Simulation summary

compound	system	method	remark	harmonic wavenumber [cm-1]	harmonic wavenumber with D in place of H [cm-1]
amorphous SiO2 with a surface OH density of 4.1 nm⁻²	band of the Si-O stretch of OH bonded to Si (mixed with the Si-O stretch of O bonded to Hf and Si; one mode per cell) at the reacting site before the step (O)2Hf(NEtMe)2* + H2O → (O)2Hf(NEtMe)(OH)* + HNEtMe (earlier: Hf(NEtMe)4 binds at O-H and loses NEtMe as HNEtMe, then the grafted group loses NEtMe as HNEtMe to another O-H), 1.5 nm² cell	r2SCAN+rVV10	such values missed their lab check in r2SCAN+rVV10; one small patch, and a learned potential made the glass	979	979